Computed values

| formula | space group | case | functional | remark | result |
|---|---|---|---|---|---|
| Ta2C | P-3m1, no. 164 | Ga substituting for C, chemical-potential range limited by precipitation of the pure elements or by vacancies forming spontaneously, without other compounds as competing phases | optB86b-vdW on r2SCAN geometries | not checked against measurements | heat of solution of bulk gallium at the Ta-rich limit 3.58 eV; heat of solution of bulk gallium at the C-rich limit 5.57 eV |
| Si2CN4 | Aea2, no. 41 | Ti substituting for C | hybrid DFT (HSE06) | less sure for a partly filled d or f shell; the carriers may be the host's own; a charge may not be stable; the host's gap may be too narrow; this method missed its lab check | transition level ε(0/2−) measured from the VBM 4.30 eV; transition level ε(0/2−) measured down from the CBM 1.48 eV; transition level ε(2−/3−) measured from the VBM 5.02 eV; transition level ε(2−/3−) measured down from the CBM 0.76 eV |
| ferroelectric Pca2_1 ZrO2(001) film sandwiched between W(110) electrodes under short-circuit conditions | - | 8 cation planes thick, bcc W strained to fit the film, abrupt single-domain model, polarization counted from cubic fluorite, with 1/2 O added and 1/2 H added for each outermost cation at its top interface, polarized away from the top interface, planes counted from the interface that the polarization points away from | r2SCAN+rVV10 | not checked against measurements | average cation Bader charge in cation layer 1 2.63 e; average cation Bader charge in cation layer 2 2.68 e; average cation Bader charge in cation layer 3 2.68 e; average cation Bader charge in cation layer 4 2.68 e; average cation Bader charge in cation layer 5 2.68 e; average cation Bader charge in cation layer 6 2.68 e |
| alpha-quartz SiO2 | - | Sn–O complex (Sn_{Si}–O_{i}), minimum-energy configuration at every charge state | DD-r2SCAN | not checked against measurements | defect relaxation volume for q = 0 26.0 Å3; rate of change of formation energy with (001) in-plane biaxial tensile strain at charge 0 -78 meV/%; strain derivative of the defect formation energy for uniaxial stress along [100] (tensile strain positive), charge state 0, minimum over defect orientations -54 meV/%; dE_f/dε for uniaxial stress ∥ [100] (ε > 0 in tension, q = 0, max. over orientations) -18 meV/% |
| amorphous Ga-Zn oxide (Ga:Zn = 2:1) | - | O atom (bonded to 2 Ga and 1 Zn; 3.02 Å from the defect) at an O vacancy with one H 4.1 Å away (charge -1; as H on metal; the missing O was bonded to 2 Ga and 1 Zn; the metals nearest to the vacant site are Zn at 1.3 Å, Ga at 1.4 Å, Ga at 2.5 Å, Ga at 3.3 Å and Ga at 3.7 Å) | LAK on r2SCAN geometries | such values missed their lab check; a learned potential made the glass; metals trap two of the electrons; includes a lasting rearrangement of the glass | ¹⁷O quadrupolar coupling constant C_Q 5.20 MHz |
| OSG network (SiCOH) of composition Si22C22O33H66 with as many CH3 groups as silicon atoms | - | one Kr atom, static structure, most stable location in one simulation box, center-to-nearest-atom distance in undisturbed glass: 2.64 Å, shortest contact: Kr···H 2.80 Å | r2SCAN+rVV10 | the glass is a bond-switching model | Bader atomic charge Q(Kr) 0.01 e; greatest distance moved by any atom of the glass 0.32 Å; deformation energy of the glass 0.03 eV |
| amorphous indium gallium oxide with an atomic In:Ga ratio of 3:1 | - | In atom (bonded to 5 O; to 6 O without the defect; 2.51 Å from the defect) at an O vacancy (charge +2; the missing O was bonded to 4 In; nearest metals In at 2.5 Å, In at 2.6 Å, In at 2.7 Å, In at 2.8 Å and Ga at 2.9 Å) | DFT (r2SCAN) | such values missed their lab check, which had only other elements; a learned potential made the glass | nuclear quadrupole interaction constant C_Q(¹¹⁵In) -366 MHz; quadrupolar asymmetry 0.66 |
| amorphous In-Zn oxide (In:Zn = 1:5) | - | In atom (bonded to 4 O; to 5 O without the defect; 2.63 Å from the defect) at interstitial H (charge -1; as H on metal; nearest metals Zn at 1.7 Å, Zn at 1.7 Å, Zn at 2.6 Å, In at 2.6 Å and In at 3.3 Å) | DFT (r2SCAN) | such values missed their lab check, which had only other elements; a learned potential made the glass; usually not the lowest form at this charge; the sign means little, as η is near 1 | nuclear quadrupole interaction constant C_Q(¹¹⁵In) 147 MHz; quadrupolar asymmetry 0.96 |
| amorphous indium gallium oxide with an atomic In:Ga ratio of 2:1 | - | O atom (bonded to 3 In and 1 Ga at 1.90 to 2.26 Å), quenched structure 4, no defects | r2SCAN with semicore states | such values missed their lab check; a learned potential made the glass | ¹⁷O quadrupolar coupling constant C_Q -3.18 MHz |
| bare (0001)-oriented cobalt surface | - | ordered monolayer of the alkyne C12H5F17 (R-C≡CH → RCC* + ½ H2, R = 1H,1H,2H,2H-perfluorodecyl), grafting density 3.81 molecules/nm², 2 per simulation cell | rev-vdW-DF2 | this kind of calculation missed its lab check; such changes were mostly too negative | work-function modification Δϕ due to the coating 0.76 eV |
| pristine (11-20) facet of GaN | - | reaction Si2H6(g) → SiH3* + SiH3* (dissociative adsorption; SiH3 goes to the N atom and SiH3 to the Ga atom) at two bonded surface atoms (bare Ga and bare N), periodic cell with a 1.14 nm² cross section | r2SCAN+rVV10 | - | d(Si–N) of the new bond in the product 1.72 Å; d(Si–Ga) of the new bond in the product 2.41 Å |
| the reaction AlI4* → AlI3* + I* on Al-terminated D023-ZrAl3(110) | - | - | r2SCAN+rVV10//rev-vdW-DF2 | this method puts whole depositions too far uphill | reaction energy relative to isolated adsorbed species, without coadsorbate interactions -1.34 eV |
| aqueous cleavage of the Sn-O bond of Sn(OH)3-OSn(OH)2CH3 (a cluster model of a tin-oxo resist) by HF with H3O⁺ | - | explicit solvation by 3 extra waters, 1 molar etchant in preassociated form, bond from metal to entering group formed first | ωB97M-V/C-PCM//B3LYP-D4 | this method missed its lab check; includes the metal's uptake of water; the metal may hold too few waters; forms with a further bridge, which can be much lower, were left out | Gibbs free energy of association of the separated reactants into the reactant complex at 25 °C -101.0 kJ mol⁻¹; ΔG_TS1 referenced to the separate reactants (Sn–F bond making and H transfer, T = 25 °C) -62.1 kJ mol⁻¹; relative Gibbs energy ΔG of the intermediate (bond uncleaved, incoming non-water group bound to the metal, 25 °C, separated reactants as zero) -138.6 kJ mol⁻¹; ΔG‡(TS2) with respect to the separated reactants for Sn–O bond scission at 25 °C -84.7 kJ mol⁻¹; ΔG(separated reactants → product complex) at 25 °C -119.2 kJ mol⁻¹ |
| Si(100)-(2×1), with one Cl on each dimer atom | - | S atom (in Cl2S, which has no bond to the surface; bonded to 2 Cl) of reacted SOCl2 (split into Cl2S (with no bond to the surface) and O (on Si)), coverage 0.85 per nm² | PBEsol ΔSCF on r2SCAN+rVV10 geometries | its lab check passed, but had no case like this; other products may be lower; less sure, as electrons probably drifted into a level that the hole pulls down | BE(S 2p3/2) relative to E_vac of the surface prior to adsorption (single-line experimental calibration) 170.08 eV |
| Sc(cyclo[CCHCHCHCH])(Me-amd)Cp adsorbed on Sc/Si-terminated ScSi(010) (axes c < a < b) | - | Me-amd: N,N'-dimethylacetamidinate | rev-vdW-DF2 | this method missed its lab check; an adsorbate's ring lies on the surface, and has nearly left its metal | ΔE_form (ref. Sc(s), CH4(g), NH3(g), H2(g)) 9.96 eV |
| EtCp adsorbed on Ir(100) | - | - | r2SCAN+rVV10//rev-vdW-DF2 | the same calculation in rev-vdW-DF2 missed its lab check | energy of formation from CH4(g) and H2(g) 4.40 eV |
| w-AlN | - | Mg–Y complex (Mg_{Al}–Y_{Al}), charge 0, spin 1/2, about Cs symmetry, nucleus: N with 3 Al at 1.84 to 1.86 Å and 1 Mg at 1.98 Å, 3.09 Å from the atom with the most spin, mean of 2 alike | hybrid DFT (HSE06) | - | l = 1 component of the spin population in the atom's PAW sphere 0.021 electrons |
| interstitial O near the interface of Al2O3 on Si(001) | - | 1.9 Å into the Si from interface 2, the lower (001) face of Si against Al2O3, bonded to 2 Si at charge 0, bonded to 2 Si at charge -2 | TASK | one site in one model; includes a wider rearrangement of the stack; its rebonding leaves an atom further out short of a bond; not converged with the cell's size; its depth differs with its charge; the same calculation in HSE06 missed its lab check | effective Hubbard correlation energy U of the defect at charge -1 0.16 eV |
| gaseous AlClBr | - | name: bromochloroaluminium | binary-encounter-Bethe (BEB) theory on Hartree-Fock orbitals with an ωB97M-V threshold | this method missed its lab check | peak electron-impact TICS 10.1 Å² |
| HCOOH on PF3/Mo(110) at a precoverage of 3.6 PF3/nm² | - | simulation cell of 1.12 nm² in the surface plane | r2SCAN+rVV10//rev-vdW-DF2 | the same calculation in rev-vdW-DF2 missed its lab check on clean surfaces | adsorption energy E_ads (negative = bound) -2.09 eV; change in E_ads with respect to the pristine surface (positive = less strongly bound) -0.15 eV |
| amorphous Al2O3/amorphous InGaZnO4 heterostructure | - | In atom (bonded to 4 O at 2.07 to 2.25 Å; 2.3 Å from the defect's centre; 5.9 Å into the amorphous InGaZnO4 from the other interface) at an O vacancy (charge +2; 6.4 Å into the amorphous InGaZnO4 from the interface) in a stack | hybrid DFT (HSE06) | one small model of the interface; includes a wider rearrangement of the stack; atoms move off their sites; the defect has rebonded away from its first site | IAO partial charge on In in the ground state 1.10 e |
| protonolysis reaction TaCl5(g) + CH3SH(g) → Ta(CH3S)Cl4(g) + HCl(g) | - | - | r2SCAN-D4//ωB97X-D3(BJ) | the same calculation in ωB97M-V missed its lab check on activation energies; the saddle lies below the separated products | H(TS) − H(separated reactants) at 298 K on the singlet (S = 0) surface 6.7 kJ mol⁻¹ |
| H2* → 2 H* on CH2CHCH2-precovered Ru(0001) (2.9 CH2CHCH2/nm²) | - | simulation cell of 1.02 nm² in the surface plane | optB88-vdW//rev-vdW-DF2 | the same calculation in rev-vdW-DF2 missed its lab check on clean surfaces' barriers | activation barrier relative to the adsorbed reactant 0.03 eV; reverse barrier referenced to the products adsorbed separately 0.69 eV; saddle-point energy with respect to the gaseous reactant -0.31 eV; change in transition-state energy from the clean surface, with both energies relative to the gas 0.08 eV |
| BN | F-43m, no. 216 | interstitial Ta | DFT (r2SCAN) | - | net atomic charge of Ta from Bader analysis, defect charge state -1 1.22 e |
| one Cr atom on free-standing pristine monolayer 1H-WSe2, at 4% biaxial tension | - | at the transition state for passing through | r2SCAN+rVV10 | the top is a crossing of two electronic states | distance of the atom from the monolayer mid-plane 1.45 Å; atoms-in-molecules (AIM) charge on Cr 0.76 e; site-projected moment of Cr (Hirshfeld scheme) 3.20 μ_B; net spin moment 2 μ_B; distance of closest approach between Cr and Se atoms 2.29 Å; distance of closest approach between Cr and W atoms 2.43 Å |
| Si-N bond breaking in silicon nitride (modeled by the cluster Si(OH)F2-NHSiH3) by an aqueous F⁻/NH4⁺ etchant | - | associative reaction path, 1 M etchant as a preformed complex, 3 added explicit waters | ωB97M-V/SMD//B3LYP-D4 | this method missed its lab check | Gibbs free energy of association of the separated reactants into the reactant complex at 25 °C 15.1 kJ mol⁻¹; free energy of the Si–F bond-forming transition state TS1 relative to the isolated reactants at 25 °C 19.2 kJ mol⁻¹; free energy of intermediate 1 (adduct) at 25 °C with respect to the separated reactants -15.1 kJ mol⁻¹; Gibbs energy ΔG at 25 °C of transition state 2 (2 hydrogen transfers) referenced to infinitely separated reactants 33.5 kJ mol⁻¹; ΔG(IM2) relative to isolated reactants (adduct, T = 25 °C) 10.9 kJ mol⁻¹; free energy of adduct intermediate IM3 with respect to the isolated reactants at 25 °C 16.6 kJ mol⁻¹ |
| hafnon (HfSiO4) | - | Al–H complex (Al_{Si}–H_{i}), charge -1, spin 1/2, about C1 symmetry, nucleus: H with 4 O at 1.90 to 2.13 Å, 1 Al at 1.93 Å and 1 Si at 1.95 Å, part of the defect and with the most spin | hybrid DFT (HSE06) | this charge is never the stable one | isotropic hyperfine constant a of the ¹H nucleus 1224 MHz; ¹H dipolar hyperfine coupling T (A∥ = a_iso + 2T) -6.34 MHz; site spin magnetisation (Voronoi-cell integration) 0.603 electrons; s contribution to the site's PAW-sphere spin magnetisation 0.320 electrons; l = 1 component of the spin population in the atom's PAW sphere 0.002 electrons |
| Ti(CH3)Cl3 + SiI3 → Ti(CH3)Cl2 + SiClI3 reaction with all species adsorbed on Si/Ti-terminated Ti5Si3(0001) | - | - | harmonic transition-state theory on r2SCAN+rVV10//rev-vdW-DF2 | the same calculation in rev-vdW-DF2 missed its lab check on barriers; run without spin, with rev-vdW-DF2's change with spin added; the program warned about an electronic state; an adsorbed state has a lower form, perhaps behind a barrier; a pose with a barely broken bond is lower; only an estimate, as no saddle converged | base-10 logarithm of the per-site reverse rate constant in s⁻¹ at 300 °C and unit coverages 10.6 |
| hydroxylated hexagonal La2O3(0001), with 10.0 OH per nm² | - | O atom (bonded to H and C, and to La of the surface; donating an H bond to O) of intact adsorbed hexafluoroacetylacetone (enol), coverage 0.83 per nm² | r2SCAN ΔSCF on r2SCAN+rVV10 geometries | its lab check passed, but had no case like this; one of several forms of this termination; the surface is metastable, as it has a lower form; the substrate's O line converged slowly; a bond of the surface opens | O 1s XPS shift due to initial-state effects, measured from the substrate's own peak 2.39 eV |
| wurtzite-phase ZnO (10-10) surface without adsorbates | - | etch step (*F)(*O)3ZnF → the surface without it + ZnF2(g) (ZnF2 leaving; once the site has reacted with 2 HF), periodic slab with a lateral area of 1.34 nm² | HSE06-D3(BJ)//r2SCAN+rVV10 | not checked against measurements; a higher saddle may lie on the way; it's only for a move to another site; the saddle may be that of another motion | Ea 2.56 eV; reverse activation energy relative to the adsorbed products 0.73 eV; effective activation energy Ea,eff (largest rise from any state to any subsequent state, desorption included) 3.56 eV |
| GeH4 on the fluorinated (111) surface of bixbyite Y2O3 carrying 3.1 bridging F atoms per nm² | - | molecular adsorbate, areal density 0.52 nm⁻² | r2SCAN+rVV10 | - | net charge of the adsorbed species by Bader partitioning 0.01 e; vacuum-level change caused by the adsorbate -0.18 eV |
| amorphous gallium zinc oxide with an atomic Ga:Zn ratio of 1:5 | - | hydroxyl's O at an O vacancy holding two H (charge +2) | HSE06 ΔSCF on r2SCAN geometries | a learned potential made the glass; some sites include a lasting rearrangement of the glass | 1σ scatter in ΔEB(O 1s) over 7 sites 0.38 eV |